Ni3RhAl4 (space group P4/mmm) by r²SCAN → signed spin polarisation of the current (majority +, minority −) 0.00 %, minimum plasma frequency over all directions 4.75 eV, free-carrier plasma frequency along the direction where it is highest 5.85 eV, ρλ figure of merit 11.1 10⁻¹⁶ Ω m², ρ × λ (best axis) 9.8 10⁻¹⁶ Ω m², resistivity scaling figure of merit ρ0 × λ (worst axis) 15.1 10⁻¹⁶ Ω m²
Sr2RuNbO6 (space group P21/c) by r²SCAN → calculated bandgap energy 0.00 eV